First-principles data

formula; symmetry; case; theory; remark; result
amorphous indium gallium zinc oxide with an atomic ratio of In:Ga:Zn = 1:1:2; -; "O atom (bonded to 2 In and 2 Ga; 3.09 Å from the defect) at an O vacancy with one H 3.1 Å away (charge -1; as H on metal; the missing O was bonded to 2 Ga and 1 Zn; the metals nearest to the vacant site are In at 1.8 Å, Zn at 2.1 Å, Ga at 2.7 Å, In at 3.0 Å and Ga at 3.1 Å)"; HSE06 on r2SCAN geometries; "such values missed their lab check; a learned potential made the glass; it may ionize in a larger cell; metals trap two of the electrons, and in HSE06 such forms are almost never as stable as charge +1"; ¹⁷O C_Q 1.65 MHz
a single Mn adatom at a B step (with a triangular microfacet) of Au(111); -; -; RPBE; "the same calculation in r2SCAN+rVV10 missed its lab check on metal adatoms; the adatom is metastable, as it's lower once it enters or rearranges the surface"; ΔE_ads at the bottom of the step, from the free atom (negative for exothermic adsorption) -2.872 eV
reaction of GeCl₄ with CH₃CH₂OH to form GeCl₃OCH₂CH₃ and HCl in the gas phase; -; -; ωB97X-D3(BJ); -; "ΔS‡(298 K, 1 bar) relative to separated reactants on the singlet surface -164.6 J/(mol K); ΔZPVE from the separated reactants to the singlet TS -4.9 kJ mol⁻¹"
a-InGaZnO₄ cooled at a rate of 3 × 10¹² K/s; -; "Zn atom (bonded to 4 O; 3.03 Å from the defect) at an O vacancy (charge +2; the missing O was bonded to 1 Ga and 2 Zn; nearest metals Zn at 2.2 Å, Ga at 2.7 Å, Zn at 2.8 Å, Zn at 3.0 Å and Ga at 3.5 Å)"; HSE06 on r2SCAN geometries; "such values missed their lab check; a learned potential made the glass; includes a lasting rearrangement of the glass"; nuclear quadrupole coupling constant C_Q of ⁶⁷Zn 29.1 MHz
hexagonal BN; -; N–Be defect pair (NB–BeB), at the measured lattice, charge +1, atom: Be with 3 N at 1.52 to 1.62 Å, part of the defect; r2SCAN ΔSCF; "such values missed their lab check, which had only other elements; functionals differ on Be's initial-state shifts"; "initial-state term of ΔEB(Be 1s) (reference: Be on the B site, defect charge -1) 2.82 eV; final-state component of the Be 1s CLS (vs. Be_B with q = -1) -0.04 eV"
(100) face of bare copper; -; ordered monolayer of the thiol C6HF5S (R-SH → RS* + ½ H2, R = pentafluorophenyl); r2SCAN+rVV10 on rev-vdW-DF2 geometries; "this kind of calculation missed its lab check; without the metal adatoms that real thiolates bind"; packing density with the lowest energy per molecule among 2.63, 3.16 and 3.94 3.94 molecules/nm²
3C-SiC; F4̄3m; antisite Si on the C sublattice (SiC), 3C polytype, charge +1, spin 1/2, about Cs symmetry, nucleus: Si with 3 C at 1.85 Å and 1 Si at 2.24 Å, 2.24 Å from the atom with the most spin; DFT-HSE06; the isotropic part lacks core polarization; "A_iso(²⁹Si) -1.96 MHz; ²⁹Si anisotropic hyperfine parameter b (with A∥ = a + 2b) -24.5 MHz"
amorphous In-Zn oxide (In:Zn = 1:5); -; O atom (bonded to 4 Zn at 1.89 to 1.98 Å), defect-free, quenched sample 4; LAK on r2SCAN geometries; "such values missed their lab check; a learned potential made the glass"; ¹⁷O C_Q -2.11 MHz
amorphous HfO2 with 6.7 F per nm²; -; "N atom (bonded to H and 2 C, and to Hf of the surface; donating an H bond to F) of intact adsorbed HNMe2, coverage 0.84 per nm²"; r2SCAN ΔSCF on r2SCAN+rVV10 geometries; "its lab check passed, but had no case like this; one small patch, and a learned potential made the glass; the surface is metastable, as it has a lower form; a bond of the surface opens"; EB(N 1s) (adsorbate-free surface E_vac = 0, calibrated to one experimental line) 405.78 eV
Si; -; N–Al defect pair (NSi–AlSi), charge -1, Cs symmetry, local vibrational mode: the highest of 2; DFT-r2SCAN; -; harmonic wavenumber shift Δν for ¹⁵N-for-¹⁴N substitution at the defect's nitrogen atom -19.6 cm^-1
clean (111) surface of iridium; -; band of the Zn-C stretch of CH2 bonded to C and Zn (one mode per cell) at the reacting site before the step ZnEt* → Zn* + Et* (earlier: ZnEt2 dissociates at its bond to Et), A_cell = 1.0 nm²; r2SCAN+rVV10; -; average length of the stretching bonds 1.954 angstrom
reaction of the F⁻ anion with the silicon nitride model compound SiF₃-N(SiH₃)₂ to break the Si–N bond under aqueous conditions; -; 6 additional explicit water molecules, 1 M etchant, associative mechanism; LC-ωPBE-D3(BJ)/SMD//B3LYP-D4; this method missed its lab check; "free energy of the pre-reaction complex with respect to the isolated reactants at 25 °C 16.2 kJ mol⁻¹; G(first intermediate, adduct) − G(separated reactants) at 25 °C -29.4 kJ mol⁻¹; Gibbs energy at 25 °C of the second transition state, where the silicon–oxygen bond forms, referenced to infinitely separated reactants -4.8 kJ mol⁻¹; Gibbs free energy of the second intermediate (adduct) relative to the separated reactants at 25 °C -25.2 kJ mol⁻¹; Gibbs free energy change at 25 °C from the separated reactants to the third transition state (2 H transfers) 8.0 kJ mol⁻¹; relative free energy ΔG of the adduct INT3 at 25 °C with the separated reactants as reference -38.6 kJ mol⁻¹"
α-cristobalite SiO₂(101) with a single-silanol density of 4.9 nm⁻²; -; "band of the Si-O stretch of OH bonded to Si (mixed with the motion of the slab's own bonds; one mode per cell) at the reacting site before the step O-HfCl3* + H2 → O-HfHCl2* + HCl (earlier: HfCl4 binds at O-H and loses Cl as HCl), A_cell = 1.6 nm²"; r2SCAN+rVV10; such values missed their lab check in r2SCAN+rVV10; "harm. freq. 929 cm^-1; harmonic freq. (deuterated, H → D) 909 cm^-1"
H2 adsorbed on Mo(321) precovered with 10.8 F per nm²; -; 1.11 nm² cell; rev-vdW-DF2; a rough estimate, and no saddle; penetration energy of the molecule through the preadsorbed layer vs. gas phase 0.44 eV
NbAl₃; I4/mmm; N bound to the Nb vacancy, N coordinated by 5 Al; r2SCAN+rVV10 on rescaled r2SCAN geometries; not checked against measurements; "binding energy Eb between the vacancy and the N interstitial (zero-point vibrations omitted, positive if binding is favourable) 1.35 eV; N–vacancy binding energy (relative to interstitial N, positive for attraction, with r2SCAN ZPE correction) 1.36 eV"
α-Al₂O₃(0001) slab with a fluorinated surface holding 10.2 F per nm²; -; reaction Al* + F* + HCl(g) → AlCl* + HF(g) at a top Al atom (originally bonded to 3 F and 3 O), rebuilt surface, 1.37 nm² simulation cell; rev-vdW-DF2//r2SCAN+rVV10; "not checked against measurements; the surface has many rebuilt forms, and lower ones may exist"; ΔE_rxn for the ligand-uptake step 0.03 eV